* Ta2V3Mn in R-3m: HISS electronic density of states near the Fermi level (within about 0.2 eV) 0.253 states/eV per atom